Simulation summary

Task: estimate the HSE06 ΔSCF result for an Al atom (bonded to 3 O at 1.71 to 1.78 Å and 1 N at 1.89 Å; bonded to the added N; 0.5 Å into the amorphous Al2O3 from the interface) at an O vacancy with added N (charge +1; 0.1 Å into the amorphous In3GaZn2O8 from the interface) in a stack of amorphous Al2O3 on amorphous In3GaZn2O8 (remark: atoms' shifts narrowly missed their lab check; one small model of the interface; the frozen core made Al's shifts 12% off in test molecules).
Answer: core-level Al 2p binding-energy shift (relative to the same atom without the defect) 0.59 eV

Task: estimate the PBEsol ΔSCF on HSE06 geometries result for an Al atom (bonded to 1 H at 1.73 Å and 4 N at 1.93 to 1.99 Å; bonded to the added H; 4.2 Å into the Al0.25Ga0.75N from the interface at the N face (000-1) of Al0.25Ga0.75N) at interstitial H (charge -1; 4.8 Å into the Al0.25Ga0.75N from the interface at the N face (000-1) of Al0.25Ga0.75N) in a stack of Al$_2$O$_3$ on (0001) Al$_{0.25}$Ga$_{0.75}$N (remark: atoms' shifts narrowly missed their lab check; one small model of the interface; the glass has partly ordered; the frozen core made Al's shifts 12% off in test molecules).
Answer: core-level Al 2p binding-energy shift (relative to the mean line inside the Al0.25Ga0.75N without the defect) -0.61 eV, initial-state part of the Al 2p shift (relative to the mean line inside the Al0.25Ga0.75N without the defect) -0.54 eV and final-state (screening) part of the Al 2p shift (relative to the mean line inside the Al0.25Ga0.75N without the defect) -0.07 eV

Task: estimate the PBEsol ΔSCF on r2SCAN geometries result for Al on La's site next to Ge on La's site in hexagonal La2O3 (P-3m1) (charge -3, atom: Al with 4 O at 1.76 to 1.80 Å, part of the defect) (remark: such values missed their lab check, which had only other elements).
Answer: core-level Al 2p binding-energy shift (relative to Al on La's site at charge 0) -0.44 eV

Task: estimate the r2SCAN ΔSCF on HSE06 geometries result for an Al atom (bonded to 5 O at 1.82 to 2.02 Å; 2.9 Å from the defect's centre; 2.3 Å into the amorphous Al2O3 from the interface) at interstitial O (charge 0; 4.1 Å into the amorphous Al2O3 from the interface) in a stack of o-phase Hf$_{0.5}$Zr$_{0.5}$O$_2$(100) on an amorphous Al$_2$O$_3$ layer (remark: atoms' shifts narrowly missed their lab check; one small model of the interface; the alloy is an ordered stand-in; a lower structure may be missing; the frozen core made Al's shifts 12% off in test molecules).
Answer: core-level Al 2p binding-energy shift (relative to the same atom without the defect) -0.06 eV

Q: What does PBEsol ΔSCF on r2SCAN geometries give for Al on Ga's site next to Ge on Ga's site in beta-Ga2O3 (C2/m) (charge +1, on the Ga site with 6 O at 1.94 to 2.07 Å and the Ga site with 4 O at 1.84 to 1.87 Å, atom: Al with 6 O at 1.87 to 1.98 Å, part of the defect) (remark: such values missed their lab check, which had only other elements)?
A: The core-level Al 2p binding-energy shift (relative to Al on Ga's site at charge 0) is 0.44 eV.

Task: estimate the HSE06 ΔSCF on r2SCAN geometries result for fluorine on the oxygen site neighboring a vacant lanthanum site in rhombohedral lanthanum aluminate (charge -2, atom: Al with 5 O at 1.86 to 1.91 Å and 1 F at 1.98 Å, 2.0 Å from the defect) (remark: such values missed their lab check, which had only other elements).
Answer: core-level Al 2p binding-energy shift (relative to the perfect crystal) 0.15 eV

Q: What does HSE06 ΔSCF give for an Al atom (bonded to 4 N at 1.87 to 1.89 Å; 1.9 Å from the defect's centre; 1.4 Å into the Al0.25Ga0.75N from the interface at the N face (000-1) of Al0.25Ga0.75N) at an N dangling bond (backed by two Al and one Ga) (charge 0; spin moment 1 μB; 1.0 Å into the Al0.25Ga0.75N from the interface at the N face (000-1) of Al0.25Ga0.75N) in a stack of SiO$_2$/Al$_{0.25}$Ga$_{0.75}$N stack with interfaces on the polar Al$_{0.25}$Ga$_{0.75}$N faces (remark: atoms' shifts narrowly missed their lab check; one small model of the interface; the mean of any spin-split line; the frozen core made Al's shifts 12% off in test molecules)?
A: The core-level Al 2p binding-energy shift (relative to the same atom without the defect) is -0.02 eV.

Q: What does PBEsol ΔSCF on HSE06 geometries give for an Al atom (bonded to 3 O at 1.68 to 1.74 Å and 1 S at 2.21 Å; bonded to the added S; 2.2 Å into the amorphous Al2O3 from the interface) at an O vacancy with added S (charge 0; 0.3 Å into the amorphous Al2O3 from the interface) in a stack of amorphous Al$_2$O$_3$ on an amorphous InGaZnO$_4$ substrate (remark: atoms' shifts narrowly missed their lab check; one small model of the interface; includes a wider rearrangement of the stack; the frozen core made Al's shifts 12% off in test molecules)?
A: The core-level Al 2p binding-energy shift (relative to the same atom without the defect) is -0.30 eV, the initial-state part of the Al 2p shift (relative to the same atom without the defect) is -0.07 eV and the final-state (screening) part of the Al 2p shift (relative to the same atom without the defect) is -0.23 eV.

Q: What does HSE06 ΔSCF give for an Al atom (bonded to 4 N at 1.87 to 1.91 Å; 2.3 Å from the defect's centre; 0.9 Å into the Al0.25Ga0.75N from the interface at the N face (000-1) of GaN) at interstitial H (charge +1; 2.3 Å into the Al0.25Ga0.75N from the interface at the N face (000-1) of GaN) in a stack of pseudomorphic Al$_{0.25}$Ga$_{0.75}$N layer on a GaN(0001) substrate (remark: atoms' shifts narrowly missed their lab check; one small model of the interface; the alloy is an ordered stand-in; the frozen core made Al's shifts 12% off in test molecules)?
A: The core-level Al 2p binding-energy shift (relative to the same atom without the defect) is 0.39 eV.

Task: estimate the PBEsol ΔSCF on r2SCAN geometries result for an Al atom (bonded to 1 C at 2.17 Å, 5 Ti at 2.90 to 3.06 Å and 1 Hf at 3.33 Å; bonded to the added C; in the electrode's outer plane) at C on O's site (0.4 Å outside the electrode's outer plane) in a stack of amorphous HfO$_2$ film with Ti$_3$AlC(001) top and bottom electrodes (remark: atoms' shifts narrowly missed their lab check; one small model of the interface; includes a wider rearrangement of the stack; atoms move off their sites; the stack's own moments are left out; the frozen core made Al's shifts 12% off in test molecules).
Answer: core-level Al 2p binding-energy shift (relative to the mean line inside the electrode without the defect) 0.48 eV, initial-state part of the Al 2p shift (relative to the mean line inside the electrode without the defect) 0.57 eV and final-state (screening) part of the Al 2p shift (relative to the mean line inside the electrode without the defect) -0.09 eV

Task: estimate the r2SCAN ΔSCF on HSE06 geometries result for an Al atom (bonded to 1 F at 1.74 Å and 4 O at 1.82 to 1.89 Å; bonded to the added F; 2.4 Å into the amorphous Al2O3 from the interface) at an As dangling bond (backed by two Ga and one In) with added F (charge 0; 0.3 Å into the amorphous Al2O3 from the interface) in a stack of Al2O3 on In0.5Ga0.5As(110) (remark: atoms' shifts narrowly missed their lab check; one small model of the interface; the alloy is an ordered stand-in; the passivant doesn't stay bonded at the defect; the defect has rebonded away from its first site; the frozen core made Al's shifts 12% off in test molecules).
Answer: core-level Al 2p binding-energy shift (relative to the mean line inside the amorphous Al2O3 without the defect) -0.61 eV